Relaxed structures from a DFT study of Sb at the coincidence interface of Cu(111) with N-terminated TiN(111)

They can include metastable forms and reference structures, such as a clean host or a free molecule. Learned potentials proposed many of the starting structures, and made any amorphous part.

A periodic cell (Cu83N36SbTi27), relaxed in r2SCAN with the first 30 atoms held:
147
Lattice="7.5849 4.3791 0 -7.5849 4.3791 0 0 0 22.9093" pbc="T T T"
Ti -0.851 1.461 18.439
Ti -3.37 2.925 18.439
Ti 1.687 2.925 18.439
Ti -5.907 4.39 18.439
Ti -0.851 4.391 18.439
Ti 4.206 4.391 18.439
Ti -3.379 5.839 18.439
Ti 1.677 5.84 18.439
Ti -0.841 7.304 18.439
N -5.062 2.926 19.383
N -0.005 2.925 19.383
N 5.052 2.926 19.383
N -0.005 0.006 19.515
N -2.533 1.466 19.525
N 2.523 1.466 19.525
N -2.533 4.385 19.515
N 2.523 4.385 19.515
N -0.005 5.845 19.525
Cu -1.255 0.756 21.129
Cu -2.557 2.927 21.129
Cu 2.499 2.927 21.129
Cu -6.315 5.093 21.129
Cu -3.784 5.135 21.129
Cu -1.259 5.093 21.129
Cu 1.273 5.135 21.129
Cu 3.798 5.093 21.129
Cu -0.029 7.306 21.129
Cu -5.062 2.926 21.278
Cu -0.005 2.925 21.278
Cu 5.052 2.926 21.278
Cu -0.005 0.006 0.261
Cu -1.284 2.197 0.307
Cu 1.265 2.184 0.304
Cu 3.774 2.195 0.303
Cu -5.055 4.396 0.304
Cu -2.534 4.385 0.261
Cu 0 4.396 0.307
Cu 2.523 4.384 0.261
Cu 5.06 4.397 0.307
Cu -1.262 6.564 0.308
Cu 1.247 6.572 0.308
Cu 3.792 6.561 0.308
Cu -0.004 1.465 2.345
Cu -6.325 3.659 2.345
Cu -3.793 3.656 2.346
Cu -1.275 3.662 2.35
Cu 1.264 3.656 2.346
Cu 3.788 3.659 2.345
Cu -2.533 5.844 2.346
Cu -2.531 1.467 2.364
Cu 2.526 1.467 2.353
Cu 6.327 3.66 2.35
Cu -0.003 5.846 2.364
Cu 2.524 5.836 2.35
Cu -1.26 0.745 4.41
Cu 1.264 0.739 4.394
Cu -2.535 2.929 4.409
Cu -0.013 2.937 4.396
Cu 2.53 2.93 4.394
Cu 5.072 2.937 4.396
Cu -3.79 5.118 4.394
Cu -1.266 5.124 4.409
Cu 1.262 5.111 4.409
Cu 3.797 5.113 4.409
Cu 0.008 7.307 4.409
Cu 2.529 7.291 4.395
Cu 1.225 2.219 6.412
Cu 3.829 2.221 6.412
Cu -5.056 4.343 6.412
Cu -1.282 2.203 6.472
Cu -2.522 4.383 6.455
Cu -0.009 4.398 6.471
Cu 2.529 4.396 6.455
Cu 5.068 4.398 6.472
Cu 7.575 4.383 6.455
Cu -1.251 6.579 6.472
Cu 1.258 6.563 6.471
Cu 3.795 6.561 6.472
Cu -0.085 1.451 8.544
Cu -3.74 3.592 8.544
Cu 6.322 3.649 8.542
Cu -1.262 3.664 8.54
Cu 1.241 3.725 8.542
Cu 3.819 3.736 8.545
Cu -2.46 5.831 8.543
Cu 2.518 5.847 8.541
Cu 1.212 7.983 8.542
Cu -2.53 1.467 8.588
Sb 2.525 1.466 8.599
Cu -0.002 5.846 8.591
Cu -0.011 2.932 10.508
Cu 5.061 2.93 10.509
Cu 2.523 7.296 10.508
Cu 1.205 0.733 10.739
Cu -2.499 2.913 10.65
Cu 2.55 2.975 10.739
Cu -3.766 5.07 10.739
Cu -1.264 5.134 10.655
Cu 1.242 5.11 10.653
Cu 6.289 5.093 10.651
Cu 3.783 5.151 10.652
Cu 0.009 7.291 10.654
N -0.008 0.005 12.268
N -2.531 1.466 12.263
N 2.526 1.466 12.281
N -2.527 4.382 12.268
N 2.527 4.391 12.268
N -0.002 5.845 12.268
N -5.058 2.932 12.402
N 0.002 2.922 12.402
N 5.048 2.923 12.403
Ti -1.693 2.926 13.342
Ti 0.842 4.393 13.35
Ti 5.899 4.392 13.343
Ti 3.371 5.843 13.343
Ti 0.834 7.305 13.348
Ti 0.841 1.467 13.369
Ti 3.367 2.926 13.369
Ti -4.217 4.389 13.37
Ti -1.685 5.842 13.35
N -0.848 1.464 14.667
N -3.371 2.926 14.667
N 1.682 2.928 14.67
N -5.904 4.385 14.67
N -0.848 4.387 14.665
N 4.21 4.388 14.668
N -3.373 5.845 14.67
N 1.682 5.844 14.665
N -0.844 7.306 14.665
Ti -0.002 0.004 15.893
Ti -2.532 1.466 15.892
Ti 2.525 1.466 15.898
Ti -5.062 2.925 15.894
Ti -0.004 2.927 15.894
Ti 5.055 2.925 15.893
Ti -2.53 4.388 15.894
Ti 2.521 4.386 15.894
Ti -0.004 5.845 15.892
N 0.839 1.464 17.121
N -1.692 2.925 17.12
N 3.365 2.926 17.12
N -4.217 4.386 17.12
N 0.839 4.388 17.121
N 5.896 4.388 17.12
N -1.689 5.844 17.121
N 3.368 5.843 17.12
N 0.836 7.304 17.121

A periodic cell (Cu83N36SbTi27), relaxed in r2SCAN with the first 30 atoms held:
147
Lattice="7.5849 4.3791 0 -7.5849 4.3791 0 0 0 22.9093" pbc="T T T"
Ti -0.851 1.461 18.439
Ti -3.37 2.925 18.439
Ti 1.687 2.925 18.439
Ti -5.907 4.39 18.439
Ti -0.851 4.391 18.439
Ti 4.206 4.391 18.439
Ti -3.379 5.839 18.439
Ti 1.677 5.84 18.439
Ti -0.841 7.304 18.439
N -5.062 2.926 19.383
N -0.005 2.925 19.383
N 5.052 2.926 19.383
N -0.005 0.006 19.515
N -2.533 1.466 19.525
N 2.523 1.466 19.525
N -2.533 4.385 19.515
N 2.523 4.385 19.515
N -0.005 5.845 19.525
Cu -1.255 0.756 21.129
Cu -2.557 2.927 21.129
Cu 2.499 2.927 21.129
Cu -6.315 5.093 21.129
Cu -3.784 5.135 21.129
Cu -1.259 5.093 21.129
Cu 1.273 5.135 21.129
Cu 3.798 5.093 21.129
Cu -0.029 7.306 21.129
Cu -5.062 2.926 21.278
Cu -0.005 2.925 21.278
Cu 5.052 2.926 21.278
Cu -0.002 0.003 0.264
Cu -1.28 2.196 0.306
Cu 1.268 2.183 0.303
Cu 3.775 2.195 0.306
Cu -5.053 4.394 0.309
Cu -2.533 4.386 0.263
Cu 0.004 4.397 0.302
Cu 2.526 4.385 0.258
Cu 5.062 4.398 0.308
Cu -1.263 6.563 0.309
Cu 1.247 6.573 0.306
Cu 3.798 6.563 0.307
Cu 0.003 1.462 2.344
Cu -1.265 3.663 2.344
Cu 1.271 3.658 2.337
Cu 3.793 3.662 2.345
Cu 2.531 5.841 2.345
Cu -2.52 1.471 2.366
Cu 2.528 1.465 2.359
Cu -6.322 3.652 2.353
Cu -3.786 3.657 2.353
Cu 6.327 3.658 2.353
Cu -2.534 5.845 2.353
Cu -0.001 5.845 2.359
Cu -1.246 0.742 4.411
Cu -5.044 2.922 4.411
Cu -2.514 2.936 4.412
Cu 0.008 2.929 4.39
Cu 2.538 2.928 4.392
Cu 5.061 2.936 4.412
Cu -6.313 5.1 4.397
Cu -3.795 5.118 4.412
Cu -1.272 5.126 4.398
Cu 1.272 5.12 4.394
Cu 3.816 5.128 4.396
Cu 0.002 7.299 4.411
Cu 1.271 2.142 6.411
Cu -0.036 4.413 6.413
Cu 2.585 4.415 6.397
Cu -3.766 2.205 6.473
Cu -1.264 2.196 6.471
Cu -5.047 4.377 6.476
Cu -2.536 4.394 6.464
Cu 5.084 4.401 6.472
Cu -3.78 6.572 6.468
Cu -1.264 6.579 6.478
Cu 1.267 6.585 6.467
Cu 0.005 8.749 6.462
Cu -0.041 1.387 8.549
Cu -6.321 3.669 8.544
Cu -3.779 3.655 8.548
Cu -1.342 3.669 8.55
Sb 1.291 3.655 8.537
Cu 3.877 3.673 8.54
Cu -2.527 5.835 8.546
Cu 2.57 5.905 8.538
Cu -1.247 8.03 8.546
Cu -2.523 1.468 8.595
Cu -5.01 5.779 8.601
Cu -0.027 5.908 8.603
Cu -5.061 2.933 10.507
Cu -0.054 2.897 10.545
Cu -2.519 7.3 10.508
Cu 1.255 0.743 10.672
Cu -2.523 2.912 10.659
Cu 2.591 2.894 10.726
Cu -3.795 5.08 10.66
Cu -1.289 5.142 10.669
Cu 1.24 5.142 10.735
Cu 3.781 5.136 10.665
Cu 6.293 5.089 10.654
Cu 0.015 7.321 10.658
N -0.005 0.007 12.26
N -2.532 1.467 12.269
N 2.525 1.466 12.275
N -2.534 4.386 12.26
N 2.526 4.386 12.263
N -0.006 5.844 12.275
N -5.061 2.928 12.402
N -0.001 2.928 12.418
N 5.052 2.923 12.403
Ti -1.7 2.929 13.348
Ti -4.215 4.393 13.349
Ti 5.897 4.392 13.342
Ti 3.37 5.843 13.349
Ti 0.833 7.307 13.347
Ti 0.843 1.459 13.354
Ti 3.365 2.929 13.365
Ti 0.843 4.392 13.368
Ti -1.687 5.842 13.352
N -0.848 1.464 14.668
N -3.373 2.926 14.666
N 1.683 2.925 14.671
N -5.904 4.388 14.666
N -0.849 4.386 14.669
N 4.209 4.388 14.666
N -3.377 5.844 14.668
N 1.682 5.846 14.667
N -0.845 7.306 14.666
Ti -0.006 0.004 15.893
Ti -2.533 1.465 15.892
Ti 2.523 1.467 15.895
Ti -5.062 2.925 15.892
Ti -0.004 2.926 15.894
Ti 5.054 2.926 15.894
Ti -2.533 4.386 15.893
Ti 2.525 4.387 15.896
Ti -0.004 5.845 15.895
N 0.839 1.464 17.12
N -1.692 2.925 17.12
N 3.364 2.925 17.12
N -4.217 4.387 17.12
N 0.839 4.387 17.121
N 5.896 4.388 17.12
N -1.689 5.844 17.12
N 3.368 5.844 17.121
N 0.836 7.305 17.12

A periodic cell (Cu83N36SbTi27), relaxed in r2SCAN with the first 30 atoms held:
147
Lattice="7.5849 4.3791 0 -7.5849 4.3791 0 0 0 22.9093" pbc="T T T"
Ti -0.851 1.461 18.439
Ti -3.37 2.925 18.439
Ti 1.687 2.925 18.439
Ti -5.907 4.39 18.439
Ti -0.851 4.391 18.439
Ti 4.206 4.391 18.439
Ti -3.379 5.839 18.439
Ti 1.677 5.84 18.439
Ti -0.841 7.304 18.439
N -5.062 2.926 19.383
N -0.005 2.925 19.383
N 5.052 2.926 19.383
N -0.005 0.006 19.515
N -2.533 1.466 19.525
N 2.523 1.466 19.525
N -2.533 4.385 19.515
N 2.523 4.385 19.515
N -0.005 5.845 19.525
Cu -1.255 0.756 21.129
Cu -2.557 2.927 21.129
Cu 2.499 2.927 21.129
Cu -6.315 5.093 21.129
Cu -3.784 5.135 21.129
Cu -1.259 5.093 21.129
Cu 1.273 5.135 21.129
Cu 3.798 5.093 21.129
Cu -0.029 7.306 21.129
Cu -5.062 2.926 21.278
Cu -0.005 2.925 21.278
Cu 5.052 2.926 21.278
Cu -0.005 0.005 0.259
Cu -1.282 2.195 0.301
Cu 1.267 2.184 0.301
Cu 3.774 2.196 0.305
Cu -5.054 4.396 0.306
Cu -2.534 4.386 0.259
Cu 0.002 4.398 0.3
Cu 2.525 4.386 0.258
Cu 5.059 4.398 0.306
Cu -1.263 6.563 0.305
Cu 1.247 6.575 0.306
Cu 3.794 6.565 0.306
Cu -0.004 1.461 2.334
Cu -6.327 3.657 2.348
Cu -3.794 3.66 2.348
Cu -1.272 3.661 2.334
Cu 1.267 3.659 2.333
Cu 3.789 3.661 2.347
Cu 6.322 3.654 2.347
Cu -2.536 5.844 2.348
Cu 2.526 5.843 2.347
Cu -2.529 1.47 2.355
Cu 2.522 1.468 2.355
Cu -0.004 5.843 2.354
Cu -1.258 0.738 4.391
Cu 1.259 0.738 4.394
Cu -5.057 2.929 4.408
Cu -2.527 2.934 4.393
Cu 0.001 2.93 4.375
Cu 2.526 2.934 4.39
Cu 5.056 2.929 4.408
Cu -3.806 5.126 4.399
Cu -1.269 5.114 4.392
Cu 1.266 5.115 4.393
Cu 3.806 5.127 4.397
Cu -0.001 7.292 4.399
Cu -1.267 2.199 6.433
Cu 1.265 2.198 6.433
Cu -2.568 4.409 6.42
Cu 0 4.391 6.434
Cu 2.564 4.411 6.419
Cu 0 8.724 6.42
Cu -3.78 2.212 6.466
Cu 3.775 2.215 6.463
Cu -5.075 4.393 6.465
Cu 5.08 4.395 6.463
Cu -1.272 6.555 6.463
Cu 1.267 6.561 6.465
Cu -0.004 1.37 8.4
Cu -1.349 3.715 8.4
Cu 1.354 3.706 8.4
Cu -3.808 3.673 8.528
Cu 3.82 3.691 8.517
Cu -2.569 5.859 8.518
Cu 2.548 5.857 8.527
Cu -1.25 7.998 8.518
Cu 1.262 8.018 8.527
Cu -2.533 1.472 8.551
Cu 2.531 1.464 8.552
Cu 0.005 5.853 8.552
Sb 0 2.93 10.403
Cu -5.057 2.93 10.495
Cu 5.056 2.929 10.488
Cu -2.57 2.937 10.639
Cu 2.614 2.942 10.599
Cu 6.29 5.037 10.599
Cu -6.305 5.079 10.638
Cu -3.82 5.108 10.646
Cu 3.799 5.149 10.644
Cu -1.317 5.188 10.599
Cu 1.292 5.152 10.639
Cu 0.023 7.29 10.646
N -0.001 0.012 12.266
N -2.526 1.475 12.269
N 2.515 1.467 12.27
N -2.528 4.383 12.265
N 2.52 4.385 12.266
N 0.002 5.837 12.269
N -5.06 2.927 12.399
N 5.053 2.927 12.393
N -0.003 2.927 12.467
Ti 3.357 2.928 13.328
Ti -4.214 4.392 13.342
Ti 5.901 4.397 13.328
Ti -1.684 5.837 13.328
Ti 3.371 5.843 13.341
Ti 0.834 7.306 13.343
Ti 0.855 1.439 13.406
Ti -1.721 2.928 13.406
Ti 0.855 4.416 13.405
N -0.85 1.46 14.675
N -3.382 2.927 14.67
N 1.69 2.926 14.677
N -5.899 4.38 14.67
N -0.85 4.392 14.675
N 4.209 4.387 14.664
N -3.375 5.844 14.664
N 1.686 5.852 14.671
N -0.845 7.306 14.664
Ti -0.008 0.008 15.897
Ti -2.529 1.464 15.896
Ti 2.526 1.469 15.897
Ti -5.061 2.926 15.886
Ti -0.004 2.926 15.906
Ti 5.053 2.926 15.889
Ti -2.53 4.389 15.896
Ti 2.527 4.383 15.896
Ti -0.009 5.844 15.897
N 0.84 1.464 17.122
N -1.693 2.926 17.122
N 3.367 2.926 17.12
N -4.217 4.389 17.121
N 0.84 4.388 17.122
N 5.894 4.386 17.121
N -1.69 5.846 17.121
N 3.368 5.843 17.122
N 0.835 7.305 17.121

A periodic cell (Cu83N36SbTi27), relaxed in r2SCAN with the first 30 atoms held:
147
Lattice="7.5849 4.3791 0 -7.5849 4.3791 0 0 0 22.9093" pbc="T T T"
Ti -0.851 1.461 18.439
Ti -3.37 2.925 18.439
Ti 1.687 2.925 18.439
Ti -5.907 4.39 18.439
Ti -0.851 4.391 18.439
Ti 4.206 4.391 18.439
Ti -3.379 5.839 18.439
Ti 1.677 5.84 18.439
Ti -0.841 7.304 18.439
N -5.062 2.926 19.383
N -0.005 2.925 19.383
N 5.052 2.926 19.383
N -0.005 0.006 19.515
N -2.533 1.466 19.525
N 2.523 1.466 19.525
N -2.533 4.385 19.515
N 2.523 4.385 19.515
N -0.005 5.845 19.525
Cu -1.255 0.756 21.129
Cu -2.557 2.927 21.129
Cu 2.499 2.927 21.129
Cu -6.315 5.093 21.129
Cu -3.784 5.135 21.129
Cu -1.259 5.093 21.129
Cu 1.273 5.135 21.129
Cu 3.798 5.093 21.129
Cu -0.029 7.306 21.129
Cu -5.062 2.926 21.278
Cu -0.005 2.925 21.278
Cu 5.052 2.926 21.278
Cu -0.002 0.003 0.259
Cu -1.28 2.191 0.304
Cu 1.269 2.181 0.301
Cu 3.776 2.192 0.3
Cu -5.052 4.391 0.304
Cu -2.531 4.382 0.259
Cu 0.004 4.394 0.303
Cu 2.526 4.38 0.255
Cu 5.062 4.395 0.302
Cu -1.259 6.558 0.303
Cu 1.249 6.571 0.305
Cu 3.796 6.56 0.303
Cu 0.003 1.457 2.339
Cu -6.322 3.65 2.345
Cu -3.788 3.647 2.346
Cu -1.268 3.653 2.343
Cu 1.269 3.652 2.336
Cu 3.793 3.653 2.335
Cu -5.054 5.838 2.349
Cu -2.53 5.835 2.338
Cu 2.528 5.831 2.337
Cu -1.256 8.03 2.342
Cu -2.526 1.46 2.357
Cu 0 5.838 2.359
Cu -1.246 0.734 4.391
Cu -2.523 2.916 4.404
Cu 0.009 2.922 4.388
Cu 2.536 2.918 4.378
Cu -6.31 5.106 4.389
Cu -3.788 5.106 4.391
Cu -1.27 5.112 4.394
Cu 1.269 5.104 4.395
Cu 3.802 5.104 4.391
Cu -2.521 7.3 4.389
Cu 0.006 7.295 4.403
Cu 2.533 7.28 4.392
Cu 1.277 2.182 6.432
Cu -5.046 4.34 6.42
Cu -7.56 4.376 6.443
Cu -2.536 4.373 6.447
Cu -0.022 4.395 6.429
Cu 2.539 4.373 6.425
Cu 5.101 4.394 6.427
Cu -3.785 6.563 6.433
Cu -1.248 2.198 6.454
Cu 3.807 6.545 6.459
Cu -1.261 6.571 6.458
Cu 1.262 6.55 6.463
Cu 1.223 3.683 8.411
Cu 3.872 3.698 8.412
Cu -5.043 5.746 8.439
Cu 0.007 1.447 8.502
Cu -2.481 1.473 8.543
Cu -3.769 3.605 8.506
Cu -1.275 3.672 8.515
Cu -2.52 5.823 8.502
Cu 2.529 5.822 8.517
Cu -1.214 8.035 8.511
Cu 1.273 8.009 8.509
Cu -0.014 5.849 8.559
Cu -5.054 2.917 10.486
Cu -0.003 2.94 10.475
Sb 2.574 2.933 10.517
Cu -2.477 7.32 10.482
Cu -1.247 0.729 10.625
Cu -2.455 2.926 10.623
Cu -3.75 4.997 10.575
Cu -6.353 5.052 10.599
Cu -1.27 5.144 10.632
Cu 1.211 5.177 10.619
Cu 3.854 5.234 10.592
Cu 0.003 7.306 10.625
N -2.538 4.388 12.244
N -0.001 0.01 12.257
N -2.538 1.466 12.252
N 2.525 1.494 12.327
N 2.524 4.365 12.322
N -0.002 5.842 12.267
N -5.058 2.929 12.392
N 0.009 2.927 12.394
N 5.029 2.926 12.41
Ti -1.688 2.928 13.331
Ti -4.213 4.39 13.348
Ti 5.896 4.39 13.32
Ti -1.689 5.845 13.327
Ti 3.371 5.848 13.349
Ti 0.834 7.307 13.331
Ti 0.837 1.463 13.369
Ti 0.836 4.394 13.374
Ti 3.384 2.928 13.489
N -0.855 1.466 14.662
N -3.371 2.927 14.659
N 1.669 2.927 14.694
N -5.905 4.385 14.667
N -0.856 4.387 14.662
N 4.217 4.399 14.68
N -3.368 5.835 14.68
N 1.68 5.849 14.668
N -0.845 7.307 14.661
Ti -0.004 0.007 15.887
Ti 2.519 1.464 15.913
Ti -5.067 2.927 15.888
Ti -0.005 2.927 15.897
Ti 5.058 2.927 15.906
Ti -2.536 4.392 15.888
Ti 2.518 4.391 15.912
Ti -0.004 5.846 15.889
Ti 5.049 5.841 15.887
N 0.835 1.463 17.123
N -1.694 2.926 17.118
N 3.365 2.926 17.125
N -4.218 4.385 17.122
N 0.835 4.389 17.124
N 5.897 4.39 17.122
N -1.688 5.843 17.122
N 3.368 5.848 17.122
N 0.834 7.306 17.118

A slab (Cu84N36SbTi27), relaxed in r2SCAN with the first 30 atoms held:
148
Lattice="7.5849 4.3791 0 -7.5849 4.3791 0 0 0 34.14" pbc="T T F"
Ti -0.851 1.46 12.562
Ti -3.37 2.925 12.562
Ti 1.687 2.925 12.562
Ti -5.908 4.39 12.562
Ti -0.851 4.39 12.562
Ti 4.206 4.39 12.562
Ti -3.38 5.839 12.562
Ti 1.677 5.839 12.562
Ti -0.842 7.304 12.562
N -5.062 2.925 13.506
N -0.005 2.925 13.506
N 5.052 2.925 13.506
N -0.005 0.006 13.638
N -2.534 1.465 13.649
N 2.523 1.465 13.649
N -2.534 4.385 13.638
N 2.523 4.385 13.638
N -0.005 5.844 13.649
Cu -1.256 0.756 15.253
Cu -2.558 2.927 15.253
Cu 2.499 2.927 15.253
Cu -6.316 5.093 15.253
Cu -3.784 5.134 15.253
Cu -1.259 5.093 15.253
Cu 1.273 5.135 15.253
Cu 3.798 5.093 15.253
Cu -0.029 7.306 15.253
Cu -5.062 2.925 15.401
Cu -0.005 2.925 15.401
Cu 5.052 2.925 15.401
Sb 1.682 2.925 5.117
N 2.484 1.533 6.423
N 0.074 2.924 6.424
N 2.484 4.316 6.423
N 0.011 0.031 6.526
N -2.535 1.469 6.464
N -5.057 2.925 6.465
N 5.022 2.924 6.526
N -2.535 4.38 6.464
N 0.01 5.818 6.526
Ti -1.702 2.924 7.293
Ti -4.212 4.374 7.294
Ti 5.894 4.386 7.339
Ti -1.691 5.842 7.34
Ti 3.372 5.854 7.294
Ti 0.84 7.303 7.34
Ti 0.802 1.402 7.514
Ti 3.439 2.924 7.515
Ti 0.802 4.447 7.514
N -3.374 2.925 8.749
N -0.853 1.475 8.793
N -5.893 4.387 8.794
N -0.853 4.375 8.793
N 4.201 4.395 8.793
N -3.384 5.833 8.793
N 1.692 5.842 8.793
N -0.847 7.304 8.816
N 1.682 2.925 8.85
Ti 2.522 1.468 10.035
Ti 0 2.924 10.034
Ti 5.066 2.924 10.022
Ti -2.529 4.391 9.984
Ti 2.521 4.381 10.035
Ti 5.056 5.837 9.984
Ti -0.011 5.856 10.023
Ti 2.515 7.304 9.986
Ti -0.012 8.751 10.022
N 0.836 1.461 11.245
N -1.697 2.924 11.23
N 3.37 2.924 11.245
N -4.215 4.378 11.23
N 0.836 4.387 11.245
N 5.892 4.388 11.243
N -1.693 5.839 11.243
N 3.371 5.85 11.23
N 0.843 7.303 11.243
Cu -0.003 0.012 17.307
Cu -2.531 4.391 17.307
Cu 2.525 4.391 17.306
Cu -3.79 2.19 17.354
Cu -1.28 2.202 17.353
Cu 1.267 2.191 17.354
Cu 3.777 2.202 17.354
Cu -5.053 4.402 17.352
Cu 0.004 4.402 17.352
Cu 5.061 4.402 17.352
Cu -1.261 6.57 17.354
Cu 1.249 6.581 17.354
Cu -2.53 1.477 19.422
Cu -0.003 1.472 19.408
Cu 2.526 1.477 19.422
Cu -6.325 3.67 19.407
Cu -3.789 3.668 19.407
Cu -1.269 3.67 19.407
Cu 1.267 3.668 19.407
Cu 3.788 3.67 19.407
Cu 6.324 3.668 19.407
Cu -2.531 5.851 19.408
Cu -0.002 5.856 19.422
Cu 2.525 5.851 19.408
Cu -1.262 0.753 21.478
Cu 1.265 0.753 21.479
Cu -5.055 2.943 21.469
Cu -2.526 2.944 21.478
Cu 0.002 2.943 21.47
Cu 2.53 2.944 21.478
Cu 5.059 2.943 21.469
Cu -3.79 5.132 21.479
Cu -1.264 5.132 21.479
Cu 1.267 5.132 21.479
Cu 3.793 5.132 21.479
Cu 0.002 7.323 21.478
Cu 0.003 0.028 23.543
Cu -3.79 2.218 23.541
Cu -1.26 2.218 23.541
Cu 1.266 2.218 23.541
Cu 3.796 2.218 23.541
Cu -5.054 4.407 23.541
Cu -2.526 4.407 23.543
Cu 0.003 4.407 23.541
Cu 2.531 4.407 23.542
Cu 5.059 4.407 23.541
Cu -1.262 6.597 23.541
Cu 1.268 6.598 23.541
Cu -2.522 1.493 25.6
Cu 0.007 1.493 25.601
Cu 2.535 1.493 25.6
Cu -6.314 3.683 25.601
Cu -3.786 3.682 25.601
Cu -1.257 3.683 25.601
Cu 1.271 3.683 25.601
Cu 3.799 3.682 25.601
Cu 6.327 3.682 25.601
Cu -2.522 5.872 25.601
Cu 0.007 5.872 25.6
Cu 2.535 5.872 25.601
Cu -1.259 0.764 27.641
Cu 1.27 0.764 27.641
Cu -5.051 2.954 27.641
Cu -2.523 2.954 27.641
Cu 0.006 2.954 27.642
Cu 2.534 2.954 27.641
Cu 5.062 2.954 27.642
Cu -3.787 5.144 27.641
Cu -1.259 5.144 27.641
Cu 1.27 5.144 27.641
Cu 3.798 5.144 27.641
Cu 0.006 7.333 27.642

A slab (Cu84N36SbTi27), relaxed in r2SCAN with the first 30 atoms held:
148
Lattice="7.5849 4.3791 0 -7.5849 4.3791 0 0 0 34.14" pbc="T T F"
Ti -0.851 1.46 12.562
Ti -3.37 2.925 12.562
Ti 1.687 2.925 12.562
Ti -5.908 4.39 12.562
Ti -0.851 4.39 12.562
Ti 4.206 4.39 12.562
Ti -3.38 5.839 12.562
Ti 1.677 5.839 12.562
Ti -0.842 7.304 12.562
N -5.062 2.925 13.506
N -0.005 2.925 13.506
N 5.052 2.925 13.506
N -0.005 0.006 13.638
N -2.534 1.465 13.649
N 2.523 1.465 13.649
N -2.534 4.385 13.638
N 2.523 4.385 13.638
N -0.005 5.844 13.649
Cu -1.256 0.756 15.253
Cu -2.558 2.927 15.253
Cu 2.499 2.927 15.253
Cu -6.316 5.093 15.253
Cu -3.784 5.134 15.253
Cu -1.259 5.093 15.253
Cu 1.273 5.135 15.253
Cu 3.798 5.093 15.253
Cu -0.029 7.306 15.253
Cu -5.062 2.925 15.401
Cu -0.005 2.925 15.401
Cu 5.052 2.925 15.401
Sb -4.218 4.385 5.091
N -5.013 3.008 6.431
N -2.629 4.385 6.431
N -5.013 5.761 6.43
N 0.007 0.005 6.48
N -2.539 1.475 6.48
N -0.011 2.914 6.483
N 5.046 2.915 6.481
N 2.536 4.384 6.483
N -0.011 5.855 6.483
Ti 0.822 1.462 7.327
Ti -1.684 2.91 7.327
Ti 3.376 2.937 7.327
Ti 0.838 4.384 7.319
Ti 5.895 4.384 7.331
Ti 3.376 5.831 7.326
Ti -1.684 5.859 7.327
Ti 0.822 7.306 7.326
Ti -4.219 4.384 7.786
N -0.849 1.463 8.787
N -3.364 2.907 8.829
N 1.687 2.915 8.789
N -5.925 4.386 8.829
N -0.86 4.386 8.79
N 4.209 4.386 8.788
N -3.367 5.861 8.83
N 1.686 5.854 8.789
N -0.847 7.305 8.787
Ti -2.543 1.481 9.992
Ti 2.513 1.485 10.049
Ti 0 2.932 9.987
Ti -7.57 4.383 9.992
Ti -2.51 4.385 10.049
Ti 2.514 4.384 9.986
Ti 0.001 5.835 9.986
Ti -2.542 7.286 9.994
Ti 2.513 7.285 10.048
N 0.826 1.467 11.242
N -1.682 2.914 11.242
N 3.37 2.937 11.242
N 0.838 4.383 11.23
N 5.895 4.385 11.232
N 3.37 5.832 11.243
N -1.68 5.853 11.242
N 0.826 7.3 11.242
N -4.218 4.384 11.253
Cu -2.536 4.379 17.307
Cu 2.521 4.379 17.308
Cu 7.578 4.378 17.308
Cu -1.283 2.19 17.353
Cu 1.263 2.179 17.354
Cu 3.773 2.19 17.353
Cu -5.057 4.39 17.354
Cu 0 4.39 17.355
Cu 5.056 4.39 17.354
Cu -1.266 6.558 17.354
Cu 1.245 6.569 17.353
Cu 3.791 6.558 17.354
Cu -0.011 1.449 19.408
Cu 2.519 1.454 19.423
Cu -3.797 3.645 19.408
Cu -1.277 3.647 19.408
Cu 1.26 3.645 19.408
Cu 3.78 3.646 19.408
Cu -2.539 5.828 19.408
Cu -0.01 5.834 19.423
Cu 2.518 5.828 19.408
Cu 5.047 5.833 19.423
Cu -1.269 8.024 19.409
Cu 1.252 8.026 19.408
Cu -2.537 2.911 21.48
Cu -0.008 2.91 21.471
Cu 2.52 2.911 21.48
Cu -6.331 5.099 21.48
Cu -3.801 5.099 21.48
Cu -1.274 5.099 21.48
Cu 1.256 5.099 21.48
Cu 3.783 5.099 21.48
Cu 6.313 5.099 21.48
Cu -2.537 7.289 21.471
Cu -0.009 7.29 21.48
Cu 2.52 7.289 21.471
Cu -1.273 2.177 23.543
Cu 1.254 2.177 23.543
Cu -5.066 4.366 23.543
Cu -2.538 4.366 23.544
Cu -0.009 4.366 23.543
Cu 2.519 4.366 23.544
Cu 5.047 4.366 23.543
Cu -3.801 6.556 23.543
Cu -1.274 6.556 23.543
Cu 1.256 6.557 23.543
Cu 3.783 6.556 23.543
Cu -0.01 8.745 23.544
Cu -0.007 1.447 25.603
Cu -3.799 3.637 25.603
Cu -1.27 3.637 25.603
Cu 1.258 3.636 25.603
Cu 3.786 3.636 25.603
Cu -5.063 5.826 25.602
Cu -2.535 5.826 25.603
Cu -0.006 5.826 25.602
Cu 2.522 5.826 25.603
Cu 5.05 5.826 25.602
Cu -1.271 8.016 25.603
Cu 1.258 8.016 25.603
Cu -2.536 2.905 27.644
Cu -0.008 2.905 27.644
Cu 2.52 2.905 27.644
Cu -6.329 5.095 27.644
Cu -3.801 5.095 27.644
Cu -1.272 5.095 27.644
Cu 1.256 5.095 27.644
Cu 3.784 5.095 27.644
Cu 6.313 5.095 27.644
Cu -2.536 7.284 27.644
Cu -0.008 7.284 27.644
Cu 2.52 7.284 27.644
